{"compound": "La2VN2 (lanthanum vanadium nitride)", "space_group": "C2/m", "method": "r2SCAN meta-GGA", "mean Bader charge (La) [e]": 1.35, "mean Bader charge (V) [e]": 0.76, "mean Bader charge (N) [e]": -1.73}
{"compound": "Cu2C2N3H2Cl2", "space_group": "Imma", "method": "r2SCAN meta-GGA", "mean Bader charge (Cu) [e]": 0.88, "mean Bader charge (C) [e]": 1.09, "mean Bader charge (N) [e]": -0.99, "mean Bader charge (H) [e]": 0.15, "mean Bader charge (Cl) [e]": -0.63}
{"compound": "Y-Co-Al compound Y7Co6Al7", "space_group": "P4/mbm", "method": "r2SCAN meta-GGA", "mean Bader charge (Y) [e]": 1.49, "mean Bader charge (Co) [e]": -2.09, "mean Bader charge (Al) [e]": 0.31}
{"compound": "As1 C2 In1 Sc4", "space_group": "P-6m2", "method": "r2SCAN meta-GGA", "mean Bader charge (Sc) [e]": 1.67, "mean Bader charge (In) [e]": -1.03, "mean Bader charge (C) [e]": -2.21, "mean Bader charge (As) [e]": -1.23}
{"compound": "CuGa5", "space_group": "I4/mcm", "method": "r2SCAN meta-GGA", "mean Bader charge (Cu) [e]": -0.31, "mean Bader charge (Ga) [e]": 0.06}
{"compound": "BaPtGa6", "space_group": "P4/mmm", "method": "r2SCAN meta-GGA", "mean Bader charge (Ba) [e]": 1.19, "mean Bader charge (Pt) [e]": -1.34, "mean Bader charge (Ga) [e]": 0.03}
{"compound": "C1 N3 O2 Sc6", "space_group": "C2/m", "method": "r2SCAN meta-GGA", "mean Bader charge (Sc) [e]": 1.82, "mean Bader charge (C) [e]": -2.17, "mean Bader charge (O) [e]": -1.50, "mean Bader charge (N) [e]": -1.92}
{"compound": "SrLaTi2O6", "space_group": "Pc", "method": "r2SCAN+U", "mean Bader charge (Sr) [e]": 1.61, "mean Bader charge (La) [e]": 2.14, "mean Bader charge (Ti) [e]": 2.21, "mean Bader charge (O) [e]": -1.36}
{"compound": "CrTiSe4 (chromium titanium selenide)", "space_group": "P2/m", "method": "r2SCAN+rVV10", "mean Bader charge (Cr) [e]": 1.21, "mean Bader charge (Ti) [e]": 1.69, "mean Bader charge (Se) [e]": -0.73}
{"compound": "Rb2Na3InBr6 (rubidium sodium indium bromide)", "space_group": "C2/m", "method": "r2SCAN+rVV10", "mean Bader charge (Rb) [e]": 0.82, "mean Bader charge (Na) [e]": 0.88, "mean Bader charge (In) [e]": 0.70, "mean Bader charge (Br) [e]": -0.83}
{"compound": "V-Pt-Al compound VPt9Al2", "space_group": "P4/mmm", "method": "r2SCAN meta-GGA", "mean Bader charge (V) [e]": 1.44, "mean Bader charge (Pt) [e]": -0.64, "mean Bader charge (Al) [e]": 2.15}
{"compound": "La6As2TeSe3", "space_group": "C2/m", "method": "r2SCAN+rVV10", "mean Bader charge (La) [e]": 1.58, "mean Bader charge (As) [e]": -1.82, "mean Bader charge (Te) [e]": -1.39, "mean Bader charge (Se) [e]": -1.48}